DFT results

Calculations on the aqueous cleavage of the Si-O bond of Si(OSi(OH)3)F2-OSi(OH)3 (a cluster model of SiO2) by HF (3 added explicit waters, c(etchant) = 1 mol/L, along the associative path) with ωB97M-V/SMD//B3LYP-D4 (remark: this method missed its lab check; in ωB97M-V/SMD it lies below a neighboring minimum, so is no barrier from that side) yield a free energy of the hydrogen-transfer transition state TS2 with respect to the isolated reactants at 25 °C of 22.9 kJ/mol. With PBE0-D3(BJ)/SMD//B3LYP-D4, we obtain for the aqueous oxidation of the Ge-Si bond of Ge(SiH3)F2-SiH3 (a cluster model of SiGe) by peracetic acid (3 further explicit waters, etchant at 1 mol/L, multistep oxidation) (remark: this method missed its lab check; no saddle was found, so a constrained structure stands in for it) a Gibbs free energy of TS2 (Ge–Si bond cleavage) relative to the separated reactants at 25 °C of 66.7 kJ/mol. With ωB97M-V/C-PCM//B3LYP-D4, we obtain for the aqueous cleavage of the Si-N bond of SiF3-N(SiH3)2 (a cluster model of silicon nitride) by water (helped by NH4⁺) (3 further explicit waters, etchant at 1 mol/L, associative path) (remark: this method missed its lab check; in ωB97M-V/SMD it lies below a neighboring minimum, so is no barrier from that side) a free energy of the hydrogen-transfer transition state TS2 with respect to the isolated reactants at 25 °C of 28.3 kJ/mol. Calculations on the aqueous cleavage of the Si-Si bond of Si(BH3⁻)(SiH3)(OH)-SiH3 (a cluster model of silicon with boron) by OH⁻ (3 further explicit waters, etchant at 1 mol/L, associative path) with r²SCAN-D4/SMD//B3LYP-D4 (remark: this method missed its lab check; in ωB97M-V/SMD it lies below a neighboring minimum, so is no barrier from that side; continuum solvation is poor at so high a charge) yield a ΔG(TS2, Si–Si cleavage) vs. separated reactants at 25 °C of 70.4 kJ/mol.